- Pca2_1 ZrO2 (010) slab in vacuum (6 cation layers), polar c axis, coverage of 2 NH3 per 27 Å² on each face: r2SCAN+rVV10 (remark: not checked against measurements; sensitive to the arrangement of H; the k-mesh can miss a band edge) two-surface average ionization energy (IE) 4.90 eV, mean electron affinity of the two faces 0.89 eV, theoretical energy band gap (counting any surface states) 4.02 eV